When gaseous Hf(iPr)(OMe)3 (name: isopropyltrimethoxohafnium) is calculated with binary-encounter-Bethe (BEB) theory on G0W0 levels//ωB97X-D3(BJ) (remark: not checked against measurements), the peak total electron-impact ionization cross section is 29.0 Å² and the electron energy at the peak of the ionization cross section is 76 eV.
We ran binary-encounter-Bethe (BEB) theory on G0W0 levels//ωB97X-D3(BJ) on gaseous CH2CHO (name: vinoxy radical) (remark: this method missed its lab check) and found that its peak total electron-impact ionization cross section is 6.36 Å².
When gaseous SiH(NsBu2) (name: (di-sec-butylamido)hydridosilicon) is calculated with binary-encounter-Bethe (BEB) theory on Hartree-Fock orbitals with an ωB97M-V threshold (remark: this method missed its lab check), the peak total electron-impact ionization cross section is 26.5 Å².
When gaseous In(OEt) (name: ethoxoindium) is calculated with binary-encounter-Bethe (BEB) theory on G0W0 levels//ωB97X-D3(BJ) (remark: this method missed its lab check), the peak total electron-impact ionization cross section is 12.5 Å².
We ran binary-encounter-Bethe (BEB) theory on G0W0 levels//ωB97X-D3(BJ) on gaseous WMe (name: methyltungsten) (remark: not checked against measurements) and found that its peak total electron-impact ionization cross section is 11.3 Å² and its electron energy at the peak of the ionization cross section is 59 eV.
We ran binary-encounter-Bethe (BEB) theory on G0W0 levels//ωB97X-D3(BJ) on gaseous SbH(NEtMe)2 (name: bis(ethylmethylamido)hydridoantimony) (remark: this method missed its lab check) and found that its peak total electron-impact ionization cross section is 28.5 Å².
When gaseous VO2 (name: vanadium dioxide) is calculated with binary-encounter-Bethe (BEB) theory on G0W0 levels//ωB97X-D3(BJ) (remark: not checked against measurements), the peak total electron-impact ionization cross section is 7.50 Å² and the electron energy at the peak of the ionization cross section is 92 eV.
When gaseous SiCl2(C2H4) (name: dichloro(ethylene)silicon) is calculated with binary-encounter-Bethe (BEB) theory on G0W0 levels//ωB97X-D3(BJ) (remark: this method missed its lab check), the peak total electron-impact ionization cross section is 15.3 Å².
When gaseous ZnMe(OAc) (name: (acetato)(methyl)zinc) is calculated with binary-encounter-Bethe (BEB) theory on G0W0 levels//ωB97X-D3(BJ) (remark: this method missed its lab check), the peak total electron-impact ionization cross section is 13.4 Å².
We ran binary-encounter-Bethe (BEB) theory on Hartree-Fock orbitals with an ωB97M-V threshold on gaseous In(NH2)2 (name: diamidoindium) (remark: this method missed its lab check) and found that its peak total electron-impact ionization cross section is 9.40 Å².
We ran binary-encounter-Bethe (BEB) theory on G0W0 levels//ωB97X-D3(BJ) on gaseous MoCl(PMe3) (name: chloro(trimethylphosphine)molybdenum) (remark: not checked against measurements) and found that its peak total electron-impact ionization cross section is 24.4 Å² and its electron energy at the peak of the ionization cross section is 65 eV.
When gaseous SiH3(dmae) (name: (2-dimethylaminoethoxy)silane) is calculated with binary-encounter-Bethe (BEB) theory on Hartree-Fock orbitals with an ωB97M-V threshold (remark: this method missed its lab check), the peak total electron-impact ionization cross section is 17.7 Å².
When gaseous CF3OO (name: trifluoromethylperoxyl radical) is calculated with binary-encounter-Bethe (BEB) theory on G0W0 levels//ωB97X-D3(BJ) (remark: this method missed its lab check), the peak total electron-impact ionization cross section is 7.66 Å².
We ran binary-encounter-Bethe (BEB) theory on G0W0 levels//ωB97X-D3(BJ) on gaseous W(CO)(NH3) (name: ammine(carbonyl)tungsten) (remark: not checked against measurements) and found that its peak total electron-impact ionization cross section is 15.5 Å² and its electron energy at the peak of the ionization cross section is 60 eV.
We ran binary-encounter-Bethe (BEB) theory on Hartree-Fock orbitals with an ωB97M-V threshold on gaseous NH2F (name: fluoroamine) (remark: this method missed its lab check) and found that its peak total electron-impact ionization cross section is 3.55 Å².
We ran binary-encounter-Bethe (BEB) theory on Hartree-Fock orbitals with an ωB97M-V threshold on gaseous PO2Cl (name: chlorodioxophosphorus) (remark: this method missed its lab check) and found that its peak total electron-impact ionization cross section is 7.40 Å².
We ran binary-encounter-Bethe (BEB) theory on Hartree-Fock orbitals with an ωB97M-V threshold on gaseous AlCl3 (name: aluminium trichloride) (remark: this method missed its lab check) and found that its peak total electron-impact ionization cross section is 11.3 Å².
We ran binary-encounter-Bethe (BEB) theory on Hartree-Fock orbitals with an ωB97M-V threshold on gaseous SnF(OH) (name: fluoro(hydroxo)tin) (remark: this method missed its lab check) and found that its peak total electron-impact ionization cross section is 6.09 Å².
We ran binary-encounter-Bethe (BEB) theory on G0W0 levels//ωB97X-D3(BJ) on gaseous Rh(iPr-amd)(CO) (name: carbonyl(N,N'-diisopropylacetamidinato)rhodium) (remark: not checked against measurements) and found that its peak total electron-impact ionization cross section is 38.4 Å² and its electron energy at the peak of the ionization cross section is 75 eV.
When gaseous Hf(NiPr2)(OMe)3 (name: (diisopropylamido)trimethoxohafnium) is calculated with binary-encounter-Bethe (BEB) theory on G0W0 levels//ωB97X-D3(BJ) (remark: not checked against measurements), the peak total electron-impact ionization cross section is 40.2 Å² and the electron energy at the peak of the ionization cross section is 76 eV.
We ran binary-encounter-Bethe (BEB) theory on G0W0 levels//ωB97X-D3(BJ) on gaseous Co(SiCl3) (name: (trichlorosilyl)cobalt) (remark: not checked against measurements) and found that its peak total electron-impact ionization cross section is 18.3 Å² and its electron energy at the peak of the ionization cross section is 70 eV.
When gaseous NI2 (name: nitrogen diiodide) is calculated with binary-encounter-Bethe (BEB) theory on G0W0 levels//ωB97X-D3(BJ) (remark: this method missed its lab check), the peak total electron-impact ionization cross section is 12.6 Å².